According to PET-OMat-S (machine-learned potential), WNb3C2 (No. 8) (+1% uniaxial strain along [001], other dimensions held) has an elastic strain energy of 1.734 meV/atom and a uniaxial tensile stress (negative in compression) of 3.965 GPa.

At the PW91 level, PtTaTe4 (No. 10) shows a theoretical band-gap energy of 0.0 eV.

According to MACE-MPA-0 (machine-learned potential), AgMo (No. 221) has a relative energy E_rel (reference: Cmmm structure) of 461.4 meV/atom.

According to PBEsol, Ga6P5As (P-4m2) (-1% uniaxial strain along [100]) has a cell parameter along the c axis of 16.48 Å, a mass density of 4.402 g/cc, a mean nearest-neighbor separation of 2.358 Å, a shortest As–neighbor distance in the first coordination shell of 2.414 Å, a maximum first-shell As–neighbour separation r_max of 2.419 Å and a ⟨ε_⊥⟩ of 0.226 %.

At the PBEsol level, Na6S5O (No. 157) (+3.6% biaxial strain in the (0001) plane, other dimensions held) shows an elastic strain energy of 9.920 meV/atom and an average in-plane stress (tensile positive) of 1.906 GPa.

According to optB88-vdW, AlGaIn4N6 (No. 8) has a CBM effective mass of 0.08 mₑ.

At the PBE level, InSc4N5 (No. 166) (-0.75% biaxial strain in the (10-10) plane) shows a relative change in the (10-10) interplanar spacing of 0.383 %.

According to PET-MAD-S 1.6+D3(BJ) (machine-learned potential), a sheet of In3Al2GaSe6 (+2.25% biaxial strain in its plane) has an elastic strain energy of 8.357 meV/atom and an average in-plane stress (tensile positive) of 1.735 N/m.

At the PBEsol level, AuCu3Ge4 (P2/m) (+1.5% uniaxial strain along [100]) shows a maximum first-shell Ge–neighbour separation r_max of 2.656 Å and a ⟨ε_⊥⟩ of -0.433 %.

At the PBEsol level, SnZn2SiO6 (No. 146) (-1.2% biaxial strain in the (0001) plane) shows an elastic strain energy of 4.275 meV/atom and an average in-plane stress (tensile positive) of -5.339 GPa.

At the PBEsol level, a two-dimensional crystal of MoWO6 (-2% biaxial strain in its plane) (remark: doubtful) shows an ionization potential of 8.8 eV.

According to SevenNet-0 (machine-learned potential), manganese(II) selenide (MnSe) (No. 166) (-1% biaxial strain in the (11-20) plane) has a highest zone-center phonon frequency of the computed cell of 194.6 1/cm, an elastic strain energy of 1.689 meV/atom and an average in-plane stress (tensile positive) of -1.363 GPa.

At the HSE06 level, cubic germanium monotelluride (remark: doubtful: the step to a band edge, which was taken from another method's bands, may not hold here) shows a theoretical smallest valence-to-conduction band gap at the same k-point of 0.577 eV.

At the r2SCAN level, Pt2Ti2SiGe (No. 115) (-3.6% uniaxial strain along [100], other dimensions held) (remark: without LO-TO splitting) shows a maximum zone-center phonon frequency (no LO-TO splitting) of 358 1/cm.

According to r2SCAN, Al3CuRu4Nb2 (No. 38) (+1.6% biaxial strain in the (010) plane, other dimensions held) has a N(E) within ~0.2 eV of E_F of 0.482 states/eV per atom, an elastic strain energy of 10.07 meV/atom and an average in-plane stress (tensile positive) of 6.881 GPa.

At the PBE+U level, spinel cadmium chromite (No. 227) (spins alternating (001) planes) shows a magnetic moment of 0.0 Bohr magnetons per atom.

At the r2SCAN level, BaHfTi2O7 (Imma) (at 4 GPa) (remark: doubtful: the result may have an error that comes from the set-up or the analysis) shows a directionally averaged hole effective mass (harmonic mean) of 0.712 mₑ.

At the LDA level, VCd2AsO7 (No. 8) shows an atomic volume of 13 Å³ per atom.

At the MACE-MPA-0 (machine-learned potential) level, TaY2AsO8 (No. 8) shows a VRH shear modulus G of 69.99 GPa, a Young's modulus (Voigt–Reuss–Hill average) of 180.9 GPa, a Poisson's ratio (Voigt–Reuss–Hill average) of 0.292, an aggregate compressional wave velocity V_P of 6.198 km s⁻¹, a S-wave velocity of the polycrystalline material of 3.359 km s⁻¹ and a Debye temperature derived from elastic moduli of 480.4 K.

At the PET-OMat-S (machine-learned potential) level, spinel Rh2MgO4 (-3% uniaxial strain along [001]) shows an elastic strain energy of 3.738 meV/atom and a uniaxial tensile stress (negative in compression) of -3.198 GPa.

According to PW91, K3NaS2 (No. 227) has a directionally averaged hole effective mass (harmonic mean) of 2.745 mₑ.

At the r2SCAN+D4 level, β-indium monoselenide (No. 194) (-0.8% biaxial strain in the (0001) plane) shows a min. optical phonon freq. at Γ (imag. as negative) of 15.60 1/cm.

According to MACE-MPA-0 (machine-learned potential), SrPdO2 (P4/mmm) has a formation energy of -1.7 eV per atom.

At the BLYP level, ZnCd2Te3 (No. 119) shows an atomic volume of 36 Å³ per atom.

According to WC, FeCo8Ni (P3m1) has a magnetic moment of 1.5 Bohr magnetons per atom.

At the PBEsol level, a sheet of PbSe (remark: without LO-TO splitting) shows a maximum zone-center phonon frequency (no LO-TO splitting) of 171 1/cm.

According to PBE, norsethite MgBaC2O6 (No. 166) (+0.75% biaxial strain in the (10-10) plane) (remark: without LO-TO splitting) has a maximum zone-center phonon frequency (no LO-TO splitting) of 1418 1/cm.

At the Stillinger-Weber (force field) level, Hg8Se2Te3S3 (No. 6) shows an atomic volume of 29 Å³ per atom.

At the PBE level, MgNi3C2 (P6422) shows a maximum local spin moment of 0.000 μ_B.

According to PBEsol, PbGe5 (No. 12) has an atomic volume of 26 Å³ per atom.

According to PBE, Ga2NP (No. 156) (+0.75% uniaxial strain along [11-20]) has an atomic volume of 16 Å³ per atom.

At the MACE-MPA-0 (machine-learned potential) level, SnTi2Pb3O9 (No. 8) (-3% uniaxial strain along [001], other dimensions held) shows an elastic strain energy of 5.534 meV/atom and a uniaxial tensile stress (negative in compression) of -4.236 GPa.